Simulation summary

Formula, Symmetry, observed, Method, Bulk modulus [GPa]
monoclinic C3CdMg2N6, "C2/m, no. 12", -, PET-OMAD-S (machine-learned potential), 98
tetragonal In2Te5, "I4/m, no. 87", -, PET-OMAD-S (machine-learned potential), 23
Sc2YN3, Pmmn, -, GGA-PBEsol, 195
CdO, Cmc21, "CdO (monteponite, Fm-3m): bulk modulus 148 GPa (isothermal)", GGA-PBEsol, 102
trigonal HfI6Li2, "P-31m, no. 162", -, DFT-LDA, 20
Hf2Pd3Ag, P4mm, -, MACE-MPA-0 (machine-learned potential), 153
BaMgTl3, I-4m2, -, GGA-PBEsol, 34
Sn2GeSiO8, C2/m, -, rigid-ion Morse (force field), 253
monoclinic Ag2Ga3PdSr3Zn3, "Cm, no. 8", -, PET-MAD-S 1.6 (machine-learned potential), 49
orthorhombic GeMoNi, "Pnma, no. 62", -, MACE-MPA-0 (machine-learned potential), 209
RbVOBr3Cl, P1, -, r2SCAN meta-GGA, 10
rhombohedral Ba2CsIO6, "R3, no. 146", -, SevenNet-0 (machine-learned potential), 46
BaSrAg2P2, P-3m1, -, r2SCAN meta-GGA, 59
tetragonal Cu4P, "I4/m, no. 87", -, MACE-MPA-0 (machine-learned potential), 129
rhombohedral ordered Cd0.5Hg0.5S0.5Se0.5, "R3m, no. 160", -, GGA-PBEsol, 56
cubic SnZnZr6, "Pm-3, no. 200", -, GGA-PBEsol, 108